DFT results

compound; system; functional; remark; result
thermal atomic layer deposition of rhodium on Rh(211) with Rh(acac)(CO)₂ followed by O₃ and then H₂; doses: 10 Pa for 2 s then 100 Pa for 10 s then 100 Pa for 10 s, with 5 s purges, acac: acetylacetonate; a mean-field microkinetic model on optB88-vdW//rev-vdW-DF2 (worse than guessing on published processes); "this model missed its lab check; every site acts as a step edge in the model; the precursor already loosens a ligand as it lands; the model has no sink for the precursor's carbon, so any that stays limits growth; saturation is unsure, as dense layers rebuild the surface"; lower limit of the ALD temperature window (scanned from 50 to 400 °C) 75 °C
AB-type thermal ALD process for Ir on Ir(111) (A = Ir(butadiene)Cp, B = N₂O); doses: 10 Pa for 2 s then 100 Pa for 10 s, with 5 s purges; a mean-field microkinetic model on optB88-vdW//rev-vdW-DF2 (worse than guessing on published processes); "this model missed its lab check; the model has no sink for the precursor's carbon, so any that stays limits growth"; lower limit of the ALD temperature window (scanned from 50 to 400 °C) 300 °C
thermal ALD of Mo on Mo(110) from MoCl4, then H2; doses: 10 Pa for 2 s then 100 Pa for 10 s, with 5 s purges; a mean-field microkinetic model on rev-vdW-DF2 (worse than guessing on published processes); "this model missed its lab check; rests on which adsorbates are assumed to crowd each other; the precursor may go on decomposing, so the real window may end far lower; by-products leave only because the model's crowding weakens their binding"; "lower limit of the ALD temperature window (scanned from 50 to 400 °C) 375 °C; upper temperature limit of the ALD window (scanned from 50 to 400 °C) 400 °C"
thermal atomic layer deposition of Ru on Ru(0001) using Ru(CH₂CHCHCH₂)(CO)₃, O₂ and NH₃, pulsed in that order; doses: 10 Pa for 2 s then 100 Pa for 10 s then 100 Pa for 10 s, with 5 s purges; a mean-field microkinetic model on rev-vdW-DF2 (worse than guessing on published processes); "this model missed its lab check; the precursor already loosens a ligand as it lands; the model has no sink for the precursor's carbon, so any that stays limits growth; rests on which adsorbates are assumed to crowd each other; the precursor may go on decomposing, so the real window may end far lower; the film may be impure"; lower limit of the ALD temperature window (scanned from 50 to 400 °C) 125 °C
plasma-free, thermal ALD of MnP-type RhSi on its own Si-terminated (011) face (indexed with b < a < c), dosing RhF₆ before Si₂H₆; doses: 10 Pa for 2 s then 100 Pa for 10 s, with 5 s purges; a mean-field microkinetic model on rev-vdW-DF2 (worse than guessing on published processes); "this model missed its lab check; some by-products' volatility is assumed; saturation is unsure, as dense layers rebuild the surface; rests on which adsorbates are assumed to crowd each other; the precursor may go on decomposing, so the real window may end far lower; the film may be impure; a dose's limit may be the assumed depth at some temperatures"; "lower limit of the ALD temperature window (scanned from 50 to 400 °C) 50 °C; upper temperature limit of the ALD window (scanned from 50 to 400 °C) 400 °C"